body-centered cubic Ar | SevenNet-0+D3(BJ) (machine-learned potential) | atomic volume 38 Å³/atom
CS2 in P42/mnm, at 2 GPa | r2SCAN+D3(BJ) | atomic volume 22 Å³/atom
TaW3Se8 in Pmm2, +0.8% biaxial strain in the (010) plane | r2SCAN+D3(BJ) | lattice parameter a 3.366 Å | unit-cell parameter b 12.92 Å | unit-cell parameter c 5.833 Å | density 8.933 g/cc | mean nearest-neighbour distance 2.544 Å | shortest bond length from W to its first coordination sphere 2.537 Å
WSn3S4Se4 in Pm | vdW-DF-cx (remark: doubtful: it includes the strain energy of another functional's geometry) | E_form -0.5 eV/atom
AuP3O8 in C2/m | DFT (r2SCAN) | strong-absorption onset (α = 10 μm⁻¹) 5.946 eV | reflectivity at 589 nm 6.960 % | real refractive index (589 nm) 1.717 | extinction coefficient k at 589 nm 0.000 | real refractive index (193 nm) 2.035
MoTi2SSe5 in P3m1 | MGGAC | calculated band gap E_g 0.0 eV
Cs2CdSbH in P21/m | hybrid DFT (HSE06) | calculated smallest direct gap 2.077 eV | optical transition energy (median) 3.933 eV
hafnium silicide (Hf5Si) in Cmmm, at 5 gigapascals | DFT (r2SCAN) | atomic volume 19 Å³/atom